Computed values

1. (101) face of alpha-cristobalite SiO2 carrying 4.9 hydroxyls per square nanometre as single silanols, N atom (in a molecule with no bond to the surface; bonded to H, C and N; donating an H bond to O) of intact adsorbed 1,2,4-triazole, surface coverage 0.61 nm⁻²: r2SCAN ΔSCF on r2SCAN+rVV10 geometries (remark: its lab check passed, but had no case like this) N 1s core-level binding energy (CLBE, from the surface's pre-adsorption vacuum level, aligned to one measured peak) 407.58 eV
2. gas-phase dissociation Si(NMe2)3(OMe) → Si(NMe2)3 + OCH3: PBE0-D3(BJ)//ωB97X-D3(BJ) (remark: not checked against measurements) BDE(0 K) 4.87 eV
3. gaseous TaO(NH2)2⁻, singlet, anion of: diamidooxotantalum: ωB97X-D3(BJ) zero-point energy correction 1.396 eV, lowest harmonic vibrational wavenumber 107 cm⁻¹, highest harmonic frequency 3675 cm⁻¹
4. single vacancy at the (111) surface of face-centered cubic copper, larger 150-site slab cell, bulk-terminated surface: DFT (r2SCAN) (remark: this method missed its lab check on pure metals' adatoms) migration energy barrier 0.74 eV
5. aqueous conversion of [Fe(C2H7NO)(H2O)4]²⁺ (octahedral, quintet, ligand bound by 1 alcohol OH and 1 amine N, protonated at coordinated alcohol O) to [Fe(C2H7NO)(H2O)5]²⁺ (octahedral, quintet, ligand bound by 1 amine N, protonated at alcohol O), balanced by liquid water; ligand, in any protonation state: ethanolamine: LC-ωPBE-D3(BJ)/SMD//B3LYP-D4 with no outer waters (remark: not checked against measurements) ΔG°(25 °C) 19.0 kJ/mol
6. cubic diamond (carbon), N(C) defect, neutral charge state, 1 unpaired electron, defect concentration 1 × 10²⁰ cm⁻³, T = 300 K, RTA: PBEsol (partly with r2SCAN force constants) + T-matrix and Boltzmann transport (remark: the same calculation in r2SCAN missed its lab check; leaves out scattering by the defect's spin or reorientation; from a small supercell, whose images affect the defect strongly) frequency at which the cumulative κL reaches 50% of its total 8.1 THz, phonon MFP at 50% thermal conductivity accumulation 920 nm
7. hydrogen interstitial in melt-quenched amorphous InGaZnO4 (270 K/ps), sample #3, 168 atoms: DD-PBE0 + transition-state theory with r2SCAN prefactors (remark: a learned potential made the glass; the activation energy is too high, to judge by measurements) Arrhenius Ea of defect diffusivity D, charge +1, 100–400 °C 1.58 eV, log10 of the pre-exponential factor of the diffusion coefficient in cm²/s, q = +1, from 100 to 400 °C -1.2
8. aqueous conversion of [Cu(N2H4)(H2O)5]²⁺ (octahedral, doublet, ligand bound by 1 amine N) to [Cu(N2H4)(H2O)4]²⁺ (square pyramidal, doublet, ligand bound by 1 amine N), balanced by liquid water; ligand, in any protonation state: hydrazine: r2SCAN-D4/SMD//B3LYP-D4 with no outer waters (remark: not checked against measurements) ΔG°(25 °C) 3.0 kJ/mol